DFT results

[PBE] ordered W₀.₅Mo₀.₅SSe, nanosheet: electron affinity χ = 3.86 eV
[r2SCAN] ordered SnS₁.₈Se₀.₂, nanosheet, biaxial in-plane strain ε = +3% (remark: doubtful): electron affinity χ = 5.34 eV